Computed values

Compound	Symmetry	Case	Functional	Remark	Result
Cl6NS2Sb	No. 71	pressurized to 1.5 GPa	HISS	-	computed minimum direct band gap 3.243 eV
AlMoPtTi	No. 47	-	SevenNet-0 (machine-learned potential)	-	G_VRH 47.86 GPa; polycrystalline Young's modulus (Hill) 132.9 GPa; Poisson's ratio (Hill) 0.388; polycrystalline longitudinal sound velocity 5.116 km/s; speed of sound (shear waves, polycrystal) 2.185 km/s; θD from elastic constants 297.1 K
Cd2Cl6Mn	No. 162	-	optPBE-vdW	-	volume 25.1 Å^3/atom
CaSnSr2Te4	No. 10	-	WC	doubtful	me* 0.38 m0
RaSSrTe	No. 160	uniaxial [0001] strain of +3%	B3LYP	-	computed E_gap 2.91 eV
Ag2BiCs	No. 59	-	PET-MAD-S 1.6 (machine-learned potential)	-	bulk modulus 18 GPa
AlCuTa2	No. 139	-	r2SCAN	-	DOS within ~0.2 eV of EF 0.406 states/eV per atom; mean carrier speed at the Fermi energy 5.493 10⁵ m/s; Drude plasma energy ħω_p averaged over directions 5.425 eV; free-carrier plasma energy in the ab plane 6.278 eV; direction-averaged ρλ 11.18 10⁻¹⁶ Ω m²; (ρλ)_ab 8.527 10⁻¹⁶ Ω m²
Cu2ZnSnS2Te2	Fmm2	-	PBEsol	-	computed E_gap 0.00 eV
HfPbO4	Cmmm	on the lattice of HfSnO4	DSH	-	computed E_gap 4.03 eV
C2V2Zr	No. 166	-	HSEsol	-	lowest Γ-point phonon frequency excluding acoustic modes (imaginary reported as negative) 142.9 1/cm
BrF3Na2Pd	No. 38	-	SevenNet-0 (machine-learned potential)	-	E_form -1.82 eV atom⁻¹
BeCd2Se8Zn5	No. 160	-	PBEsol	-	computed E_gap 0.88 eV